Calculated properties

compound & symmetry & system & method & remark & result \\
\hline
Fe$_{3}$Pt$_{2}$ & P6$_{3}$/mmc & - & hybrid DFT (HSE06) & - & density of electronic states g(E) within roughly 0.2 eV on either side of the Fermi level 0.358 states/eV per atom; spin polarization near E$_{F}$ -62.17 %; max. atomic spin moment m$_{s}$ 3.626 μB \\
Co$_{4}$Pt$_{3}$Mn$_{2}$ & C2/m & -3.6% biaxial (001) strain at constant perpendicular cell length & DFT (PBEsol) & doubtful & density of electronic states g(E) within roughly 0.2 eV on either side of the Fermi level 1.199 states/eV per atom; spin polarization near E$_{F}$ 32.23 %; max. atomic spin moment m$_{s}$ 2.467 μB; ΔE vs. the undeformed cell 4.355 meV atom⁻¹; mean in-plane normal stress in the tension-positive convention -14.50 GPa \\
Sc$_{6}$ZnSe$_{2}$ & P$\bar{6}$2m & - & DFT (PBEsol) & - & density of electronic states g(E) within roughly 0.2 eV on either side of the Fermi level 1.294 states/eV per atom \\
WPd2Pt & I4/mmm & +1.5% biaxial strain in the (001) plane & DFT (r2SCAN) & - & density of electronic states g(E) within roughly 0.2 eV on either side of the Fermi level 0.582 states/eV per atom; Fermi velocity averaged over the Fermi surface 4.667 10⁵ m/s; ΔE vs. the undeformed cell 8.114 meV atom⁻¹; mean in-plane normal stress in the tension-positive convention 5.471 GPa \\
CaIrGaSn & Cmc2$_{1}$ & at 1 GPa & DFT (PBEsol) & - & density of electronic states g(E) within roughly 0.2 eV on either side of the Fermi level 0.476 states/eV per atom \\
Co$_{2}$NiIn & P4/mmm & - & DFT-LDA & - & density of electronic states g(E) within roughly 0.2 eV on either side of the Fermi level 1.447 states/eV per atom; Fermi velocity averaged over the Fermi surface 1.706 10⁵ m/s; spin polarization near E$_{F}$ -75.80 %; max. atomic spin moment m$_{s}$ 1.278 μB \\
PdIn$_{5}$ & P4/mmm & +1.5% strain applied along the [110] axis & hybrid DFT (HSE06) & - & density of electronic states g(E) within roughly 0.2 eV on either side of the Fermi level 0.362 states/eV per atom \\
WMo$_{2}$Te$_{6}$ & C2/m & (001) biaxial strain, ε = -1.2% & optB88-vdW & doubtful: the average over energy may be far from the value at the Fermi level itself, and can even change the other way & density of electronic states g(E) within roughly 0.2 eV on either side of the Fermi level 0.516 states/eV per atom \\
Cu$_{2}$HgGeSe$_{3}$Te & Cm & +3.6% strain applied along the [010] axis & DFT (PBEsol) & - & density of electronic states g(E) within roughly 0.2 eV on either side of the Fermi level 0.087 states/eV per atom; ΔE vs. the undeformed cell 5.461 meV atom⁻¹; σ$_{uniaxial}$ (tensile > 0) 2.015 GPa \\
LaAuZn$_{2}$Si & Imm2 & +2.4% strain applied along the [100] axis & hybrid DFT (HSE06) & - & density of electronic states g(E) within roughly 0.2 eV on either side of the Fermi level 0.281 states/eV per atom \\
Zr$_{2}$WGe$_{6}$ & C222 & - & TM & doubtful: the cell isn't fully relaxed & density of electronic states g(E) within roughly 0.2 eV on either side of the Fermi level 0.265 states/eV per atom \\
V$_{2}$MoGe$_{2}$ & P4/mbm & (110) biaxial strain, ε = -1% & vdW-DF3-opt1 & - & density of electronic states g(E) within roughly 0.2 eV on either side of the Fermi level 0.918 states/eV per atom \\
ScMo$_{5}$ & C2/m & - & DFT (PBEsol) & - & density of electronic states g(E) within roughly 0.2 eV on either side of the Fermi level 0.677 states/eV per atom; arithmetic mean of the Voigt and Reuss shear moduli 96.26 GPa; polycrystalline Young's modulus (Hill) 251.5 GPa; ν$_{VRH}$ 0.306; polycrystalline longitudinal elastic wave velocity v$_{l}$ 6.136 km s⁻¹; polycrystalline transverse sound velocity 3.242 km s⁻¹ \\
GaAlPBi & Pmn2$_{1}$ & - & DFT-LDA & - & density of electronic states g(E) within roughly 0.2 eV on either side of the Fermi level 0.067 states/eV per atom \\
TiRuNi2Si5 & P3m1 & - & r2SCAN-L & - & density of electronic states g(E) within roughly 0.2 eV on either side of the Fermi level 0.303 states/eV per atom \\
La$_{2}$BiAs & P4/mmm & - & hybrid DFT (HSE06) & - & density of electronic states g(E) within roughly 0.2 eV on either side of the Fermi level 0.052 states/eV per atom \\